Task: estimate the HSE result for Mn₆Bi₃Se₂S (C2/m) (remark: not the ground state).
Answer: energy of formation -0.49 eV/atom

Q: What does PET-OMat-S (machine-learned potential) give for Heusler ScCu₂Al?
A: The energy of formation is -0.42 eV/atom.

Q: What does rev-vdW-DF2 give for LaZnSi (Imma) (remark: doubtful: it includes the strain energy of another functional's geometry)?
A: The energy of formation is -0.60 eV/atom.

Q: What does GGA-PBEsol give for Sc₃GaAl₂N₆ (P3̄m1)?
A: The energy of formation is -1.47 eV/atom.

Task: estimate the GGA-PBEsol result for sodium aluminum iodide (NaAlI₄) (I4̄).
Answer: energy of formation -1.05 eV/atom

Q: What does PET-OMAD-S (machine-learned potential) give for Cd₃Zn₃Te₅Se (Cm) (remark: doubtful: it includes the strain energy of another functional's geometry)?
A: The energy of formation is -0.31 eV/atom.

Task: estimate the RPA@r²SCAN result for LiTiRhPb (F-43m).
Answer: energy of formation -0.47 eV/atom

Task: estimate the r²SCAN result for TaW₃ (Immm).
Answer: energy of formation -0.09 eV/atom

Q: What does GGA-PBEsol give for ZrIrSb (F4̄3m)?
A: The energy of formation is -0.98 eV/atom.

Task: estimate the GGA-PBEsol result for Ir₇Ga (Fm3̄m).
Answer: energy of formation -0.06 eV/atom

Task: estimate the HSE result for Al3In2P4Sb (P1).
Answer: energy of formation -0.48 eV/atom

Task: estimate the HSE result for La2SbO2 (I4/mmm).
Answer: energy of formation -2.82 eV/atom

Q: What does AM05 give for LaAlIn2O6 (R-3)?
A: The energy of formation is -2.33 eV/atom.

Q: What does vdW-DF3-opt1 give for SrMg₂PAs (P3m1)?
A: The energy of formation is -1.03 eV/atom.

Task: estimate the MACE-MPA-0 (machine-learned potential) result for Cs₂PbI₄ (C2/m).
Answer: energy of formation -1.32 eV/atom

Task: estimate the SevenNet-l3i5 (machine-learned potential) result for Mg4Cu3Ga (P4/mmm).
Answer: energy of formation -0.11 eV/atom

Task: estimate the GGA-PBEsol result for Au₂HPS₄ (P1).
Answer: energy of formation -0.11 eV/atom

Q: What does r²SCAN give for La2Co4Sb3As (Amm2)?
A: The energy of formation is -0.56 eV/atom.

Task: estimate the GAM result for NiCuAs (P4/nmm).
Answer: energy of formation -0.05 eV/atom

Task: estimate the r²SCAN result for YZnGa₂ (P4/mmm).
Answer: energy of formation -0.49 eV/atom

Task: estimate the SCAN+rVV10 result for HfPt₂S₂Se₄ (C2/m).
Answer: energy of formation -0.88 eV/atom

Q: What does RPA@r²SCAN give for ZrV₃N₄ (I4/mmm)?
A: The energy of formation is -1.17 eV/atom.

Task: estimate the PET-OMAD-S (machine-learned potential) result for CsLiTe (P6̄m2).
Answer: energy of formation -1.02 eV/atom

Q: What does r²SCAN+D3(BJ)-ATM give for Fr₂CsHF₂ (C2/m) (remark: doubtful: it includes the strain energy of another functional's geometry)?
A: The energy of formation is -1.97 eV/atom.